Calculated properties

TiIn<sub>3</sub>O<sub>6</sub> in #146; RPBE (remark: doubtful: it includes the strain energy of another functional's geometry); energy of mixing from In2O3 and Ti2O3 in the R-3c structure 34.15 meV/atom